Simulation summary

monoclinic AgHg12Cd11O24 (No. 12); r²SCANh; computed band gap 1.6 eV
triclinic ordered Sr0.5Ca1.5LaSbO6(1-10) (No. 1); r²SCAN+rVV10 (remark: from the mean of two faces 0.4 eV apart; a learned potential puts a cut that couldn't be used 0.18 J/m² lower); semilocal electron affinity 0.63 eV; semilocal ionisation energy 5.30 eV